Y-doped polar orthorhombic HfO2 (Pca2₁) with Y on 6.25% of cation sites, compensating vacancies on 1.56% of O sites, and the dopants filling adjacent cation planes normal to b in turn, fully relaxed (zero stress), Hf30Y2O63 supercell, single ferroelectric domain, Voigt axes 1 ∥ long lattice vector and 3 ∥ P counted from fluorite by r²SCAN+rVV10 (remark: not checked against measurements) => stress-form piezoelectric constant (e33) -1.53 C/m², stress-form piezoelectric constant (e31) -1.52 C/m², stress-form piezoelectric constant (e32) -1.52 C/m², stress-form piezoelectric constant (e15) -0.22 C/m², stress-form piezoelectric constant (e24) 0.59 C/m²
Eu-doped polar orthorhombic ZrO2 (Pca2₁) with Eu on 6.25% of cation sites and charge-compensating vacancies on 1.56% of O sites, zero stress, single Zr30Eu2O63 SQS, single domain, axis 1 ∥ long axis, axis 3 ∥ P (fluorite reference) by r2SCAN meta-GGA (remark: not checked against measurements) => stress-form piezoelectric constant (e33) -0.99 C/m², stress-form piezoelectric constant (e31) -1.00 C/m², stress-form piezoelectric constant (e32) -1.61 C/m², stress-form piezoelectric constant (e15) -0.08 C/m², stress-form piezoelectric constant (e24) 0.85 C/m²
Mg-doped polar orthorhombic Hf0.5Zr0.5O2 (Pca2₁) with Mg on 6.25% of cation sites and charge-compensating vacancies on 3.12% of O sites, (111) film, -2% biaxial strain, Hf15Zr15Mg2O62 SQS cell, single domain, axis 1 = long axis, axis 3 ∥ P (fluorite reference) by DFT-LDA (remark: not checked against measurements) => stress-form piezoelectric constant (e33) -1.39 C/m², stress-form piezoelectric constant (e31) 0.12 C/m², stress-form piezoelectric constant (e32) -1.20 C/m², stress-form piezoelectric constant (e15) 0.09 C/m², stress-form piezoelectric constant (e24) 0.84 C/m²
Mg,Ta-codoped polar orthorhombic Hf0.5Zr0.5O2 (Pca2₁) with 3.12% Mg and 6.25% Ta on the cation sites, zero stress, single Zr15Hf14Ta2MgO64 SQS, single domain, axis 1 ∥ long axis, axis 3 ∥ P (fluorite reference) by HSE06 hybrid DFT (remark: not checked against measurements) => stress-form piezoelectric constant (e33) -1.39 C/m², stress-form piezoelectric constant (e31) -2.16 C/m², stress-form piezoelectric constant (e32) -1.63 C/m², stress-form piezoelectric constant (e15) -0.35 C/m², stress-form piezoelectric constant (e24) 0.60 C/m²